First-principles data

* clean TiN(100), reaction [C4H9O3P]H* + MoOCl4 → [C4H9O3P]MoOCl3* + HCl at a full inhibitor layer of butylphosphonic acid (bound by BuPO3H2 → PC4H10O3* + ½ H2; 5.6 per nm²), less one molecule per cell,, surface cell area 1.78 nm², p = 10 Pa: transition-state theory on rev-vdW-DF2//r2SCAN+rVV10 (remark: not checked against measurements; each molecule is taken to wait as the bound ion; with estimated vibrations) log10 of the reverse rate constant in s⁻¹ (400 °C) 3.5, log10 of the reaction probability per collision (400 °C) -9.1